DFT results

r²SCAN+rVV10 run on C₇H₇BrOS (No. 19) finished: formation energy = -0.09 eV per atom
DFT-r2SCAN run on holmium digallide (HoGa₂) (No. 191) finished: formation energy = -0.75 eV per atom
DFT-r2SCAN run on ScZnGaSi (No. 47) finished: formation energy = -0.40 eV per atom
DFT-r2SCAN run on Ca₃Cu₂Ga₄ (No. 12) finished: formation energy = -0.44 eV per atom
r²SCAN+rVV10 run on SrPoO₃·H₂O (No. 14) finished: formation energy = -1.69 eV per atom
DFT-r2SCAN run on Sr₂CuPoO₆ (No. 87) finished: formation energy = -1.81 eV per atom
r²SCAN+rVV10 run on TlPuH₂Br₈ (No. 2) finished: formation energy = -0.86 eV per atom
DFT-r2SCAN run on KH₂PO₃S (No. 8) finished: formation energy = -1.63 eV per atom
DFT-r2SCAN run on MgGaAlO₄ (No. 74) finished: formation energy = -2.82 eV per atom
r²SCAN+rVV10 run on RaCaMgP₂ (No. 36) finished: formation energy = -1.21 eV per atom
DFT-r2SCAN run on Fe₅NiPt₆ (No. 65) finished: formation energy = -0.33 eV per atom
DFT-r2SCAN run on Sc₃CoIn₂ (No. 123) finished: formation energy = -0.50 eV per atom